According to SevenNet-l3i5 (machine-learned potential), YNi4GaAl2 (space group R-3m) has a softest optical mode frequency at q = 0 (negative if unstable) of 96.78 cm-1.
According to PET-OMat-S (machine-learned potential), Au₆Mn₂Pd₃ (space group #12) has a softest optical mode frequency at q = 0 (negative if unstable) of 46.10 cm-1.
At the PET-OMat-S (machine-learned potential) level, As₂Cr (space group #36) shows a softest optical mode frequency at q = 0 (negative if unstable) of 120.3 cm-1.
At the MACE-MPA-0 (machine-learned potential) level, AlInSe₂ (space group #140) shows a softest optical mode frequency at q = 0 (negative if unstable) of 19.78 cm-1.
According to PBEsol, Mg4Rh5Zn (space group P4/mmm) has a softest optical mode frequency at q = 0 (negative if unstable) of 68.10 cm-1.
According to PET-MAD-S 1.6 (machine-learned potential), Ti2Ta2Nb2C3 (space group C2/m) (remark: doubtful: it relaxed to a cell whose proportions differ from the given one's by over 8%) has a softest optical mode frequency at q = 0 (negative if unstable) of 113.3 cm-1.
According to PBEsol, Al₂Ga₂Mn₃ (space group #12) has a softest optical mode frequency at q = 0 (negative if unstable) of 133.4 cm-1.
According to r2SCAN, FeGa₆Y₂ (space group #225) has a softest optical mode frequency at q = 0 (negative if unstable) of 89.64 cm-1.
According to PET-OMat-S (machine-learned potential), Ti3Ru (space group Fm-3m) has a softest optical mode frequency at q = 0 (negative if unstable) of 152.9 cm-1.
At the PBEsol level, NiPtSi (space group #129) shows a softest optical mode frequency at q = 0 (negative if unstable) of 97.90 cm-1.
At the PET-OMat-S (machine-learned potential) level, FeLiO₆Sn₂ (space group #15) (remark: not the ground state) shows a softest optical mode frequency at q = 0 (negative if unstable) of 91.66 cm-1.
At the PET-MAD-S 1.6 (machine-learned potential) level, BRh₂ (space group #58) (remark: doubtful: it relaxed to a cell whose proportions differ from the given one's by over 8%) shows a softest optical mode frequency at q = 0 (negative if unstable) of 109.8 cm-1.
According to PBEsol, InMoO₄ (space group #14) has a softest optical mode frequency at q = 0 (negative if unstable) of 59.55 cm-1.
At the PET-OMat-S (machine-learned potential) level, CaLa₂N₄Th (space group #139) shows a softest optical mode frequency at q = 0 (negative if unstable) of 86.67 cm-1.
According to PBEsol, AgAuPdSc (space group #119) has a softest optical mode frequency at q = 0 (negative if unstable) of 106.4 cm-1.
According to PBEsol, MgLa2Zn (space group Fm-3m) has a softest optical mode frequency at q = 0 (negative if unstable) of 92.90 cm-1.
At the PET-OMat-S (machine-learned potential) level, AlMo₄Nb₅ (space group #123) shows a softest optical mode frequency at q = 0 (negative if unstable) of 48.10 cm-1.
According to PET-OMat-S (machine-learned potential), RhCu5Al6 (space group Cmmm) has a softest optical mode frequency at q = 0 (negative if unstable) of 23.36 cm-1.
At the SevenNet-l3i5 (machine-learned potential) level, In₅P₂Sb₃ (space group #71) shows a softest optical mode frequency at q = 0 (negative if unstable) of -44.75 cm-1.
According to PET-MAD-S 1.6 (machine-learned potential), TiIr2Ga (space group I4/mmm) has a softest optical mode frequency at q = 0 (negative if unstable) of 111.0 cm-1.
According to PET-MAD-S 1.6 (machine-learned potential), C₂NY₆ (space group #12) has a softest optical mode frequency at q = 0 (negative if unstable) of 98.96 cm-1.
At the PET-OMat-S (machine-learned potential) level, Ag2HgSiSeTe3 (space group Cm) shows a softest optical mode frequency at q = 0 (negative if unstable) of 19.72 cm-1.
At the rVV10 level, IrS₄Sn (space group #12) shows a softest optical mode frequency at q = 0 (negative if unstable) of 56.68 cm-1.
According to PBEsol, BH₃Na (space group #2) has a softest optical mode frequency at q = 0 (negative if unstable) of 82.38 cm-1.